[r2SCAN meta-GGA] tetragonal ordered Mg0.5Zn0.5O (110) surface (P4/mmm, no. 123), t_film = 12.7 Å: E_vac − E_VBM = 4.62 eV
[DFT (PBEsol)] tetragonal ordered Sn0.5Ge0.5O2 (100) surface (P-42_1m, no. 113), t_film = 9.2 Å: E_vac − E_VBM = 7.98 eV
[HSE06@PBE] rhombohedral ordered Ge1.5Si1.5N4 (R3, no. 146), neutral N-site vacancy (V_N) (next to 1 Ge and 2 Si), supercell size: 28 atoms: theoretical largest spacing between adjacent energy levels near the Fermi level = 1.526 eV, theoretical ε(lowest unoccupied) − ε(highest occupied) = 1.040 eV, net spin magnetic moment per cell = 1 μB, max. atomic spin moment m_s = 0.195 μB
[r²SCAN+D3(BJ)] trigonal Sn2NbS6 (P-3m1, no. 164), P on the S site (P_S) (site 3 of 3), 1/24 substitution: a-axis lattice constant = 3.574 Å, c lattice constant = 17.64 Å, mean dopant-site bond length (CN = 3) = 2.469 Å, change in average atomic volume = -0.044 %
[DFT (PBE)] rhombohedral zinc silicon nitride (11-20) surface (R3m, no. 160), t_film = 7.6 Å: E_vac − E_VBM = 5.52 eV
[PBE+D3(BJ)] Na3LiS4 (P-6m2), (11-20) surface, 6.5 Å film: EA = 2.91 eV
[HSE06 hybrid DFT] GaAlN2 (P3m1), neutral Al vacancy (site 1 of 3), 48-atom cell: theoretical largest spacing between adjacent energy levels near the Fermi level = 1.066 eV, theoretical ε(lowest unoccupied) − ε(highest occupied) = 0.861 eV, net spin magnetic moment per cell = 3 μB, max. atomic spin moment m_s = 0.582 μB
[DFT (PBE)] HfTaN2 (P-6m2), (11-20) surface, 7.6 Å film: D(E) averaged from about 0.2 eV below to about 0.2 eV above E_F = 0.541 states/eV per atom
[r2SCAN meta-GGA] rhombohedral NiCo (R-3m, no. 166), neutral Ni-site vacancy (V_Ni), supercell size: 32 atoms: average nearest-neighbor outward relaxation at the defect site = -0.030 Å, greatest distance moved by any host atom = 0.034 Å
[DFT-LDA] trigonal hafnium ditelluride (P-3m1, no. 164), freestanding sheet, thickness of 5 layers: D(E) averaged from about 0.2 eV below to about 0.2 eV above E_F = 0.299 states/eV per atom
[r²SCAN+D3(BJ)-ATM] monoclinic VNbO5 (010) surface (Cm, no. 8), t_film = 7.4 Å: E_vac − E_VBM = 7.31 eV
[r2SCAN meta-GGA] tetragonal LaCa2Sr (P4/mmm, no. 123): mean atomic volume = 43.9 Å3/atom
[SCAN] BaAl4 (I4/mmm), neutral Al vacancy (4-fold site), under +1.5% of biaxial strain in the (001) plane, 25-atom cell: D(E) averaged from about 0.4 eV below to about 0.4 eV above E_F = 0.296 states/eV per atom
[r2SCAN meta-GGA] tetragonal SnCdCu2Te4 (I-42m, no. 121), neutral Cd-site vacancy (V_Cd), 32-atom simulation cell, with respect to the elemental phases: E_f = 1.68 eV
[PBE+D3(BJ)] trigonal ordered Hf0.5Zr0.5S2 (P-3m1, no. 164): a-axis lattice constant = 3.625 Å, c lattice constant = 11.48 Å, theoretical density = 5.060 g cm⁻³, average nearest-neighbour interatomic distance = 2.549 Å, average distance between Zr and its 6 nearest neighbours = 2.554 Å
[DFT (PBEsol)] tetragonal ordered Hf0.5Ti0.5N (P4/mmm, no. 123), neutral N-site vacancy (V_N) (next to 2 Hf and 4 Ti), supercell size: 32 atoms: D(E) averaged from about 0.4 eV below to about 0.4 eV above E_F = 0.396 states/eV per atom
[DFT (PBEsol)] orthorhombic PtCs2H3F3 (110) surface (Fmm2, no. 42), t_film = 9.3 Å: surface energy = 0.15 J/m^2
[DFT (PBE)] Al5P3As2 (Imm2), (100) surface, 4.0 Å film: theoretical minimum vertical band gap = 2.193 eV
[DFT (PBE)] AlN (F-43m), (110) surface, 9.3 Å film: EA = 3.09 eV [measured: AlN (phase not stated): electron affinity 1.9 eV (clean surface, approximate)]
[PBE+D3(BJ)] TaSn3Se8 (P2/m), sheet, 1 layer: energy of cleavage = 0.38 J/m^2
[DFT (PBE)] rhombohedral NiCoO3 (R3c, no. 161): max. atomic spin moment m_s = 0.782 μB, ΔH_mix relative to Ni2O3 (R-3c) and Co2O3 (R-3c) = -6.523 meV per atom
[DFT (PBEsol)] tetragonal Ni2FeMn (P4/mmm, no. 123), Cu on the Ni site (Cu_Ni), doped with 25% copper: D(E) averaged from about 0.4 eV below to about 0.4 eV above E_F = 1.144 states/eV per atom, spin polarization near the Fermi level = 9.83 %, net spin magnetic moment per cell = 10.72 μB, max. atomic spin moment m_s = 2.603 μB
[DFT (PBEsol)] ScInN2 (P4/mmm), (110) surface, 4.6 Å film: E_vac − E_VBM = 3.88 eV
[PET-MAD-S 1.6 (machine-learned potential)] rhombohedral ordered Mg0.75Zn0.25Se (R-3m, no. 166): mean atomic volume = 20.1 Å3/atom